First-principles data

In2PAs on Al3GaSb4 at −1.35% strain, cation first by HSE06 with PBE spin-orbit shift and PBE potential alignment (remark: positive if it keeps its carrier in the second material) -> VBO 0.459 eV, ΔEc -0.657 eV